DFT results

## 4H-CSi, chlorine–titanium complex (ClC–TiSi), 4H polytype, charge +1, spin 1, on the quasi-cubic site of C and the quasi-cubic site of Si, about Cs symmetry, nucleus: Si with 3 C at 1.83 to 1.84 Å and 2 Si at 2.61 to 2.62 Å, 4.14 Å from the atom with the most spin
HSE06 results
remark: the ground state is unsure; the isotropic part lacks core polarization
isotropic hyperfine constant a(²⁹Si): -64.5 MHz
anisotropic ²⁹Si hyperfine constant b (A∥ = a + 2b): -26.6 MHz

## diamond cubic Si (Fd-3m), platinum–tin complex (PtSi–SnSi), charge +1, spin 1/2, about Cs symmetry, nucleus: Si with 3 Si at 2.34 to 2.36 Å and 1 Pt at 2.35 Å, with the most spin
HSE06 results
remark: the isotropic part lacks core polarization
isotropic hyperfine constant a(²⁹Si): -64.3 MHz
anisotropic ²⁹Si hyperfine constant b (A∥ = a + 2b): -27.4 MHz